Simulation summary

## single molybdenum adatom on Cu(100) whose surface layer is a quarter Sb
RPBE results
remark: the same calculation in r2SCAN+rVV10 missed its lab check on metal adatoms; the adatom is metastable, as it's lower once it enters or rearranges the surface; the added element's arrangement is assumed
adsorption energy referenced to the isolated gas-phase atom (negative if bound): -1.869 eV